Task: estimate the r2SCAN result for PdCu6Ag (space group P4/mmm).
Answer: interband imaginary permittivity ε″ at 0.5 eV 68, interband imaginary permittivity ε″ at 0.75 eV 91, interband imaginary permittivity ε″ at 1 eV 28, interband imaginary permittivity ε″ at 1.25 eV 14, interband imaginary permittivity ε″ at 1.5 eV 13 and interband imaginary permittivity ε″ at 2 eV 11

Q: What does r2SCAN give for Y3Rh7Pt2 (space group #166)?
A: The interband imaginary permittivity ε″ at 0.5 eV is 87, the interband imaginary permittivity ε″ at 0.75 eV is 85, the interband imaginary permittivity ε″ at 1 eV is 72, the interband imaginary permittivity ε″ at 1.25 eV is 52, the interband imaginary permittivity ε″ at 1.5 eV is 37 and the interband imaginary permittivity ε″ at 2 eV is 25.